Calculated properties

| compound | symmetry | system | theory | peak figure of merit with electrons at 300 K for the calculated lattice |
|---|---|---|---|---|
| CdBeGe<sub>2</sub>P<sub>4</sub> | I-4 | - | derived from AMSET without the carriers' screening of phonons (r2SCAN's bands fitted to HSE06's, with spin-orbit coupling), and from the phonons' Boltzmann equation (r2SCAN) | 0.03 |
| Sn<sub>3</sub>RhCo<sub>3</sub>Ge<sub>3</sub>Te<sub>6</sub> | R-3 | - | derived from AMSET without the carriers' screening of phonons (r2SCAN's bands fitted to HSE06's, with spin-orbit coupling), and from the phonons' Boltzmann equation (r2SCAN) | 0.23 |
| Sn<sub>3</sub>Ir<sub>4</sub>LaSb<sub>9</sub> | R3 | temperature: 300, bands: hse06, carriers: electrons, doping: 19 | derived from AMSET without the carriers' screening of phonons (r2SCAN's bands fitted to HSE06's, with spin-orbit coupling), and from the phonons' Boltzmann equation (r2SCAN+rVV10) | 0.32 |
| ZnSiSb<sub>2</sub> | I-42d | temperature: 300 | derived from AMSET without the carriers' screening of phonons (r2SCAN's bands fitted to HSE06's, with spin-orbit coupling), and from the phonons' Boltzmann equation (r2SCAN) | 0.10 |
| Te<sub>4</sub>S | C2 | - | derived from AMSET without the carriers' screening of phonons (r2SCAN's bands fitted to HSE06's, with spin-orbit coupling), and from the phonons' Boltzmann equation (r2SCAN+rVV10) | 0.30 |